r²SCAN predicts that the (110) surface of Zr2NbRh (space group P4/mmm) (4.7 Å film) has a mean distance to the nearest neighbour of 2.682 Å, a distance between the film's outermost nuclei of 2.540 Å and a shortest distance between two atoms of 2.656 Å.
WC predicts that the orthorhombic Hf₂ZrCoCu₂Al₃ (110) surface (space group Amm2) (film thickness 7.5 Å) has a work function of 3.59 eV.
r2SCAN+rVV10 predicts that a two-dimensional structure of monoclinic HfZrS₂Se₂ (space group C2/m) (1 layer thick) has an ionization potential of 6.24 eV.
LDA predicts that CuZnCdInS4 (space group I-4) (remark: doubtful: it includes the strain energy of another functional's geometry) has an energy of mixing from CuCd2InS4 and CuZn2InS4 in the I-42m structure of -0.253 meV/atom.
HSE06 gives the orthorhombic ZnTe (010) surface (space group Pmmn) (film thickness 6.6 Å) an ionization potential of 5.80 eV. When ZnTe (phase not stated) is measured, the ionisation energy is 5.76 eV (photothreshold).
r²SCAN predicts that C substituting for O in Ca4IrO6 (space group R-3c) (1 in 24) has a net spin moment of the cell of 2 μB and a largest spin moment on one atom of 0.465 μB.
HSE06 predicts that Fe substituting for Co (site 1 of 3) in TiRu2IrCo4 (space group C2/m) (1 in 16) has a spin polarisation near the Fermi level of 4.69 % and a largest spin moment on one atom of 2.935 μB.
r²SCAN predicts that P substituting for As in rock-salt InAs (space group Fm-3m) (1 in 16) has a substitution energy of 0.13 eV.